formula; space group; case; theory; result
ordered AlP₀.₆As₀.₄; R3m; -; DFT (PBEsol); mean electron effective mass 0.32 m_e
NaLiIn2Te2; P-3m1; on the lattice of NaLiAu2Te2; DFT (PBE); "mean distance to the nearest neighbour 2.992 Å; mean distance from the In site to its 3 nearest neighbours 2.934 Å"